Computed values

[r2SCAN+rVV10] short-circuited Pt(111)/Pca2_1-Hf0.5Zr0.5O2(001)/Pt(111) heterostructure, 8 cation layers thick, ordered alloy, fcc Pt strained to match the film, abrupt interfaces, single domain, polarization relative to cubic fluorite (remark: the same calculation in HSE06 missed its lab check; the electrode is strained by up to 5.7%; an electrode reconstructed): φ_Bp at the interface where P points from the film into the electrode = 1.50 eV
[PBEsol with a finer k-mesh on r2SCAN+rVV10 geometries] MFM capacitor at 0 V (ferroelectric: Pca21 HfO2 (001), both electrodes: Si-terminated WSi2 (001)), 8 cation planes thick, tetragonal WSi2 strained to fit the film, abrupt single-domain model, polarization counted from cubic fluorite (remark: the same calculation in HSE06 missed its lab check): φ_Bp at the interface where P points from the film into the electrode = 2.00 eV